Computed values

ZrTa2C2 (space group R-3m) by r2SCAN meta-GGA -> shear modulus G 166 GPa, Young's modulus of elasticity 408 GPa
P4/nmm PbClF(001) on an I4_1/amd YPO4(110) substrate by r²SCAN+rVV10 -> interfacial work of separation 0.441 J m-2, shortest interfacial contact distance 2.65 Å, interfacial dipole shift -0.111 eV
TaW3C4 (space group P-6m2) by r2SCAN meta-GGA -> shear modulus G 248 GPa, Young's modulus of elasticity 611 GPa
O2Ti (space group I4/mmm) by r2SCAN meta-GGA -> total magnetic moment per atom 0.0 μB/atom
Fm-3m ZrC(100) on a F-43m ZnSe(110) substrate by r²SCAN+rVV10 -> shortest interfacial contact distance 2.00 Å, interfacial dipole shift -0.520 eV
Ta(110) on a TiN(110) (rock salt type) substrate by r²SCAN+rVV10 -> interfacial work of separation 3.98 J m-2, work of adhesion W_ad (at most 2γ_metal) 3.98 J m-2, contact angle 66.9 °, interfacial distance 1.91 Å
P6_3/mmc Ti(0001) on a Fd-3m C(110) substrate, fit 2 by r²SCAN+rVV10 -> shortest interfacial contact distance 1.97 Å
I4/mmm In(101)/P6_3/mmc BN(0001) by r²SCAN+rVV10 with HSE06 band edges (remark: this method failed a lab check: a barrier's change between two metals on one substrate) -> E_c − E_F at the interface 2.46 eV, E_F − E_v at the interface 3.05 eV
Fm-3m LiF(100) on a P3_121 BaZnO2(10-10) substrate by r²SCAN+rVV10 -> interfacial work of separation 0.591 J m-2, shortest interfacial contact distance 1.96 Å, interfacial dipole shift -0.463 eV
P4_2/nmc ZrO2(001) on a C2/c SrSiO3(11-1) substrate by r²SCAN+rVV10 -> interfacial work of separation 0.897 J m-2, shortest interfacial contact distance 2.19 Å, interfacial dipole shift 1.09 eV
TiW (space group Pm-3m), partner: MgO(001) by r²SCAN+rVV10 -> W_adh with MgO(001) (DFT, r²SCAN+rVV10) 2.21 J m-2
Zn2SnGeN4 (space group Pmn21) by derived from HSE06 and from an estimate of the branch point (r²SCAN) -> E_BP − E_CBM (shifted) -0.07 eV
Fm-3m Na2Te(110) grown on I-42d CaGeN2(110) by r²SCAN+rVV10 with HSE06 band edges -> ΔE_v (Na2Te relative to CaGeN2) -0.226 eV, ΔE_c (Na2Te relative to CaGeN2) -1.52 eV
Mg0.7Al0.3O1.15/GaN interface by dielectric-dependent PBE0 (remark: a learned potential made the glass) -> calculated E_g of the dielectric 6.15 eV
Fm-3m SrF2(111) on a R-3c Al2O3(01-12) substrate, fit 2 by r²SCAN+rVV10 -> interfacial work of separation 1.35 J m-2, shortest interfacial contact distance 1.75 Å, interfacial dipole shift -1.58 eV
CdHf9Sn2 (space group P4/mmm) by r2SCAN meta-GGA -> E_f -0.2 eV per atom
P-3m1 MgBr2(0001) on a P6_3/mmc TlInS2(0001) substrate by r²SCAN+rVV10 -> interfacial work of separation 0.154 J m-2, shortest interfacial contact distance 3.86 Å, interfacial dipole shift -0.270 eV
ordered Hf0.25Zr0.75Si2 (space group Pmm2), partner: SrTiO3(001) by r²SCAN+rVV10 -> W_adh with SrTiO3(001) (DFT, r²SCAN+rVV10) 2.58 J m-2
AsBeK (space group C2/m) by r2SCAN meta-GGA -> volume 24 Å³/atom
P-3m1 ZrS2(0001) on a P4_2/nmc HfO2(101) substrate by r²SCAN+rVV10 -> interfacial work of separation 0.457 J m-2, shortest interfacial contact distance 3.10 Å, interfacial dipole shift -0.590 eV
I4/mcm TiSb2(101) on Fm-3m Na2Te(110) by r²SCAN+rVV10 -> shortest interfacial contact distance 2.84 Å, interfacial dipole shift 1.29 eV
MgO8Si2V3 (space group R-3m) by r2SCAN meta-GGA -> bulk modulus B 201 GPa
Im-3m W(110) on Fm-3m MgS(100) by r²SCAN+rVV10 -> shortest interfacial contact distance 2.68 Å, interfacial dipole shift 2.19 eV
Fm-3m NaI(100) on R-3m NaInSe2(10-14) by r²SCAN+rVV10 -> interfacial work of separation 0.222 J m-2, shortest interfacial contact distance 3.10 Å, interfacial dipole shift 0.0111 eV